monoclinic EuH₂P₂O₇ (C2/c)
functional: r2SCAN
dNN(H–O): 1.02 angstrom
dNN(P–O): 1.48 angstrom
dNN(Eu–O): 2.41 angstrom

tetragonal CoPdPt₄ (P4/mmm)
functional: r2SCAN
dNN(Co–Pt): 2.63 angstrom
Pd–Pd nearest-neighbor distance: 2.73 angstrom
Pt–Pt nearest-neighbor distance: 2.73 angstrom